Computed values

CaZn2Sb2 (P-3m1), (10-12) surface, ending in half a plane of Ca over Zn
functional: r²SCAN+rVV10
tensile surface stress τ averaged over in-plane directions: 0.2 N/m